DFT results

Within PBEsol, Al6PAs4Sb (P3m1, no. 156) is found to have a B0 of 70 GPa.
Within HSE06, Zr2PtH2 (I4/mmm, no. 139) is found to have a B0 of 157 GPa.
Within PET-OMat-S (machine-learned potential), Ti2TaRh (P4/mmm, no. 123) is found to have a B0 of 163 GPa.
Within PET-OMAD-S (machine-learned potential), Ga4PAs2Sb (R3m) is found to have a B0 of 62 GPa.
SrIrCoB2 (I-4m2) was studied in HSE12s, where its B0 equals 104 GPa.
Within PBEsol, GaAl4Sb5 (I-4) is found to have a B0 of 53 GPa.
Within PBEsol, MgZrIrAl (F-43m, no. 216) is found to have a B0 of 150 GPa.
Within PBEsol, Fe3Sn2Pb (P-6m2, no. 187) is found to have a B0 of 98 GPa.
KNaZn2As2 (P-3m1, no. 164) was studied in SOGGA, where its B0 equals 38 GPa.
Within r2SCAN, cesium dichlorobromide (R-3m, no. 166) is found to have a B0 of 13 GPa.
Within PET-OMAD-S (machine-learned potential), PtCu4 (I4/m, no. 87) is found to have a B0 of 174 GPa.
Within HSE06, LuGeS (P4/nmm, no. 129) is found to have a B0 of 88 GPa.
Sr2CdO2ClBr (I4mm, no. 107) was studied in MACE-MPA-0 (machine-learned potential), where its B0 equals 47 GPa.
Within PBEsol, MgLuScIn (F-43m, no. 216) is found to have a B0 of 63 GPa.
Li2HfZn2In (I4/mmm, no. 139) was studied in PBEsol, where its B0 equals 56 GPa.
Ta2WNi (P4/mmm, no. 123) was studied in EAM (force field), where its B0 equals 179 GPa.
Within PBEsol, HgInPSe (R3m) is found to have a B0 of 59 GPa.
Co2AgAl3 (P4/mmm, no. 123) was studied in PET-OMat-S (machine-learned potential), where its B0 equals 129 GPa.
Within HSE06, MnRuPtAl (F-43m, no. 216) is found to have a B0 of 196 GPa.
Within PET-OMAD-S (machine-learned potential), La2Pd2GeAs (P-6m2, no. 187) is found to have a B0 of 91 GPa.
ordered InP0.8Sb0.2 (Cm, no. 8) was studied in PBEsol, where its B0 equals 60 GPa.
Sr2MgAg (P4mm, no. 99) was studied in PET-OMAD-S (machine-learned potential), where its B0 equals 22 GPa.
LaCuSn (F-43m) was studied in PBEsol, where its B0 equals 74 GPa.
Within r2SCAN, MgRh2Al (P4/mmm) is found to have a B0 of 174 GPa.